Within GGA-PBEsol, NiAs-type MnTe (-3% biaxial strain in (0001), no Poisson relaxation) (remark: doubtful) is found to have a DOS within ~0.2 eV of E_F of 0.273 states/eV per atom.
Within revTPSS, ordered Hf1.5Ti1.5N2 [R32] is found to have a DOS within ~0.2 eV of E_F of 0.406 states/eV per atom.
HfMoC2 [R-3m] (at the lattice parameters of TiMoC2) was studied in LDA, where its DOS within ~0.2 eV of E_F equals 0.288 states/eV per atom and its Fermi velocity averaged over the Fermi surface equals 5.562 10⁵ m/s.
Ba2ZrMoO6 [Fm-3m] was studied in LDA, where its DOS within ~0.2 eV of E_F equals 0.378 states/eV per atom.
ordered ReSe0.5Te1.5 [P3m1] (at a pressure of 6 GPa) was studied in rev-vdW-DF2, where its DOS within ~0.2 eV of E_F equals 0.679 states/eV per atom.
Ag [R-3m] was studied in revTPSS, where its DOS within ~0.2 eV of E_F equals 0.273 states/eV per atom and its Fermi velocity averaged over the Fermi surface equals 12.95 10⁵ m/s.
NiCoSi2 [P4/mmm] was studied in optB88-vdW, where its DOS within ~0.2 eV of E_F equals 0.524 states/eV per atom and its Fermi velocity averaged over the Fermi surface equals 4.219 10⁵ m/s.
Within revPBE+D3(BJ), AuSn2Sb2 [P-3m1] (at 2 GPa) is found to have a DOS within ~0.2 eV of E_F of 0.512 states/eV per atom.
Within revPBE, AlBNAs [Pmm2] is found to have a DOS within ~0.2 eV of E_F of 0.203 states/eV per atom and a Fermi velocity averaged over the Fermi surface of 8.208 10⁵ m/s.
Within LDA, Fe3CoPtNi [P3m1] (-1.5% equibiaxial strain in (0001)) (remark: doubtful) is found to have a DOS within ~0.2 eV of E_F of 1.174 states/eV per atom, a spin polarization near the Fermi level of 26.36 % and an avg. in-plane stress (+ = tension) of -6.874 GPa.
Within PBE+D4, Al2B2N3As [R3m] (at a pressure of 1 GPa) is found to have a DOS within ~0.2 eV of E_F of 0.098 states/eV per atom.
Within LDA, Ti4Ge3C [P-43m] is found to have a DOS within ~0.2 eV of E_F of 0.816 states/eV per atom.
Within LDA, Ni4GeSn [P-6m2] (at 7.5 GPa) is found to have a DOS within ~0.2 eV of E_F of 0.583 states/eV per atom.
Within GGA-PBEsol, Zr2AgCu3 [P3m1] is found to have a DOS within ~0.2 eV of E_F of 0.655 states/eV per atom.
Ta [Im-3m] was studied in GGA-PBEsol, where its DOS within ~0.2 eV of E_F equals 1.305 states/eV per atom and its Fermi velocity averaged over the Fermi surface equals 6.128 10⁵ m/s.
Within GGA-PBE, LiAuB2C2 [P-3m1] is found to have a DOS within ~0.2 eV of E_F of 0.251 states/eV per atom.